Computed values

## ordered Mg₀.₂Zn₀.₈Pt(101) surface (space group P4/mmm), thickness t = 8.5 Å
SCAN+rVV10 results
DOS within ~0.2 eV of EF: 0.302 states/eV per atom

## Cd3STe2 (space group P3m1), (11-20) surface, 6.6 Å film
r²SCAN results
VBM depth below vacuum: 5.7 eV

## diyttrium tritelluride(001) surface (space group Fddd), thickness t = 12.9 Å
HISS results
remark: doubtful: it includes the strain energy of another functional's geometry
surface energy σ: 0.4 J/m2

## Li₂CuAgO₄ (space group Pmm2)
optB88-vdW+U results
DOS within ~0.4 eV of EF: 0.405 states/eV per atom

## MnAu₂Ag₆(001) surface (space group C2/m), thickness t = 12.1 Å
PBEsol results
work function Φ: 4.5 eV

## Zr4AgZn (space group P4/mmm)
r²SCAN+D3(BJ)-ATM results
DOS within ~0.2 eV of EF: 0.750 states/eV per atom

## CoCuAl₂(110) surface (space group Fm3̄m), thickness t = 8.2 Å
SevenNet-0 (machine-learned potential) results
surface energy σ: 1.1 J/m2

## Pt₂Co₅Rh₃Ni₆ (space group C2)
PBEsol results
net magnetization: 1.0 Bohr magnetons per atom

## ordered CdS₀.₆Se₀.₄ (space group Cm), phosphorus dopant on a sulfur site (PS) (site 1 of 2), substitution level 1/9
r²SCAN+rVV10 results
remark: doubtful
net spin magnetization integrated over the cell: 0.447 μB
maximum atom-resolved spin moment: 0.126 μB

## Ti₃Se₅ (space group P1̄)
r²SCAN+SOC results
DOS within ~0.4 eV of EF: 0.596 states/eV per atom

## Y₂CSe (space group R3̄m)
PBEsol results
elastic stiffness c33: 194.6 GPa
elastic stiffness c44: 80.03 GPa
ν_VRH: 0.218
polycrystalline P-wave velocity: 5.918 km/s
speed of sound (shear waves, polycrystal): 3.554 km/s
elastic Debye temperature θD: 434.9 K

## BaLaPd2As2 (space group P-3m1)
MS-B86bl results
DOS within ~0.4 eV of EF: 0.328 states/eV per atom

## RuPS (space group P2₁/c), tellurium dopant on a sulfur site (TeS), substitution level 1/12
HSE06 results
cell length a: 5.733 Å
b-axis lattice constant: 5.783 Å
unit-cell parameter c: 5.812 Å
doped-site bond distance d_avg, averaged over the 4 nearest neighbours: 2.447 Å
ΔV/V (per-atom volumes): 2.007 %

## BaIrNiAs₂(100) surface (space group I4̄m2), thickness t = 6.0 Å
rev-vdW-DF2 results
work function Φ: 3.6 eV

## TbAg₂Si₂(100) surface (space group I4/mmm), thickness t = 4.1 Å
r²SCAN results
net magnetization: 1.2 Bohr magnetons per atom

## PdAuSn (space group I4mm), (110) surface, 10.0 Å film
PBEsol results
surface energy σ: 0.6 J/m2